Computed values

## SiIOCH(CH2N(CH3)2)(CH3) adsorbed on the nickel-terminated (100) surface of δ-phase Ni2Si (indexed with b < a < c)
rev-vdW-DF2 results
C–O bond length in the adsorbate: 1.46 Å
O–Si bond length in the adsorbate: 1.66 Å
Si–I bond length in the adsorbate: 2.76 Å

## O vacancy in a stack of orthorhombic Hf0.5Zr0.5O2 between W(001) electrodes, 4.0 Å from the surface atomic plane of the electrode at interface 2, on an orthorhombic Hf0.5Zr0.5O2 site coordinated to 1 Hf and 2 Zr, areal concentration 7.5×10¹³ cm⁻²
r²SCAN results
remark: one site in one model
minimum Zr–Hf separation across the vacancy: 3.18 Å

## SiHOC(CH3)(CHC(CH3)(O)) adsorption on Si-terminated CoSi2(111)
RPBE//rev-vdW-DF2 results
remark: the same calculation in rev-vdW-DF2 missed its lab check
energy of formation from CH4(g), H2O(g), SiH4(g) and H2(g): 5.88 eV

## titanium (P6_3/mmc), Ge substituting for Ti at the I2 intrinsic stacking fault on (0001)
r²SCAN results
remark: this method probably overstates the magnetism
magnetic moment of Ge at the site nearest the fault plane: 0.00 Bohr magnetons

## Ga2O3 (bulk) (C2/m), etch reaction 1/2 Ga2O3(s) + 3 Htfac(g) → Ga(tfac)3(g) + 1.5 H2O(g) (tfac = trifluoroacetylacetonate)
rev-vdW-DF2//r²SCAN+rVV10 results
remark: only r2SCAN+rVV10 has a lab check's verdict
energy of the overall reaction per atom removed: -0.10 eV

## B4 zinc oxide, zinc vacancy, q = 0, S = 1, approx. Cs point group
PBEsol on HSE06 geometries results
total spin population on the O atoms: 1.72 electrons
total spin population on the Zn atoms: 0.28 electrons

## diamond cubic Si (Fd-3m), N on Si's site, in its lowest form at each charge
HSE06 results
triply degenerate eigenvalue of the elastic dipole tensor (q = +1, E_F = E_v, > 0 for dilatation of the crystal): -16.2 eV

## reaction Rh(cod)* → Rh(cyclo[CH2CH2CHCHCH2CHCHCH])* + H* on Rh(111), cod: 1,5-cyclooctadiene
rev-vdW-DF2 results
carbon-hydrogen distance in the activated complex (bond being broken): 1.18 Å
ν_imag of the transition state (magnitude, slab frozen): 266 cm^-1
net adsorbate charge at the transition state from Bader analysis: 0.14 e
zero-point vibrational energy correction to the forward reaction barrier: -0.12 eV